First-principles data

| formula | space group | case | functional | remark | formation energy E_f [eV] |
|---|---|---|---|---|---|
| Ru4Zn2SnGe | P4/mmm | neutral Zn-on-Ge antisite, 32-atom cell, from the pure elements | r2SCAN+SOC | doubtful: it includes the strain energy of another functional's geometry | 1.06 |
| CdIn4Sb4Se | Cm, #8 | neutral Ar_i, vs. pure elements, 30 atoms/cell | DFT (r2SCAN) | doubtful: it includes the strain energy of another functional's geometry | 1.77 |
| Pt2Ge | I4/mmm, #139 | neutral Va_Ge, in the germanium-rich limit, using a cell of 24 atoms | MACE-MPA-0 (machine-learned potential) | - | 2.35 |
| Y2IrNi3Ga4 | P-4m2 | neutral Ga vacancy (site 1 of 3), 30-atom cell, from the pure elements | MACE-MPA-0 (machine-learned potential) | - | 1.75 |
| Mg2ScZn | F-43m, #216 | neutral Va_Mg (next to 4 Mg and 4 Sc), vs. pure elements, 32 atoms/cell | hybrid DFT (HSE06) | doubtful: it includes the strain energy of another functional's geometry | -0.17 |
| Na2SO3 | P-3, #147 | neutral Va_Na (site 3 of 3), vs. pure elements, 36 atoms/cell | optB86b-vdW | doubtful: it includes the strain energy of another functional's geometry | 3.90 |
| ordered NbSe1.5Te0.5 | P-6m2, #187 | neutral Te_Se (site 1 of 3), vs. pure elements, 36 atoms/cell | PET-OMAD-S (machine-learned potential) | doubtful: it includes the strain energy of another functional's geometry | 0.55 |
| NbRuNiAl | I-4m2 | neutral Al-on-Ni antisite, 32-atom cell, from the pure elements | DFT (PBEsol) | - | 0.28 |